{"formula": "dimagnesium titanate (Mg2TiO4)", "sg": "No. 160", "xc": "r2SCAN", "V/N [Å³ per atom]": 10.7}
{"formula": "Cs2NaAlCl6", "sg": "No. 225", "xc": "r2SCAN+rVV10", "V/N [Å³ per atom]": 26.4}
{"formula": "Nb2ReOs", "sg": "No. 225", "xc": "PBE0", "V/N [Å³ per atom]": 15.9}
{"formula": "CaNiAs", "sg": "No. 194", "xc": "r2SCAN", "V/N [Å³ per atom]": 19.3}
{"formula": "ordered In1.5Al0.5Se2.5S0.5", "sg": "No. 6", "xc": "r2SCAN", "V/N [Å³ per atom]": 26.7}
{"formula": "PtSiS", "sg": "No. 146", "xc": "r2SCAN", "V/N [Å³ per atom]": 16.3}
{"formula": "MnCrS2", "sg": "Pmmn", "xc": "r2SCAN", "V/N [Å³ per atom]": 16.7}
{"formula": "CsCuCdS2", "sg": "No. 8", "xc": "r2SCAN", "V/N [Å³ per atom]": 25.5}
{"formula": "Rb2Te7", "sg": "No. 83", "xc": "r2SCAN+rVV10", "V/N [Å³ per atom]": 42.5}
{"formula": "Li4CaAs2", "sg": "P63/mmc", "xc": "r2SCAN", "V/N [Å³ per atom]": 18.0}
{"formula": "Ce3Ni2Al3B", "sg": "No. 189", "xc": "r2SCAN", "V/N [Å³ per atom]": 18.4}
{"formula": "Li12Zn3Al3Sn2", "sg": "No. 160", "xc": "r2SCAN", "V/N [Å³ per atom]": 15.8}